First-principles data

- B2 Nb1 O8 Ta1 (I-4m2, No. 119): r²SCAN net spin moment 0.00 μB per atom
- AgAlGe (Ama2), wavelength: 633, thickness: 10: PBEsol ⟨σ$_{abs}$⟩/V over the 400–700 nm band for a small sphere in H₂O 5.7 μm² per μm³, ⟨σ$_{abs}$⟩/V over the 700–1350 nm band for a small sphere in H₂O 1.6 μm² per μm³, ⟨ε$_{2}$^inter⟩ (λ = 800–2500 nm) 96.9
- Ba2InNbO6 (Fm-3m): HSE06 computed E$_{g}$ 5.20 eV
- Cl1 Cu1 Hg1 S1 (Pmma, No. 51): HSE06 computed direct gap E$_{g}$^dir 2.13 eV
- Na1 Sb1 Te2 (Cc, No. 9): r²SCAN+rVV10 computed E$_{P}$ at the smallest direct gap 2.41 eV, computed absorption onset relative to the band gap 0.16 eV
- I1 Nb1 Se1 (F-43m, No. 216): r²SCAN conduction-band effective mass 3.05 mₑ
- MgCu2CdSb2 (P-4m2): r²SCAN enthalpy of formation -0.18 eV/atom
- CdZnSi2As4 (I-4): r²SCAN+rVV10 crystallographic density D$_{x}$ 4.94 g/cm³, formation energy ΔE$_{cp}$ relative to the most competing phases 11 meV atom⁻¹, energy of cohesion 3.33 eV/atom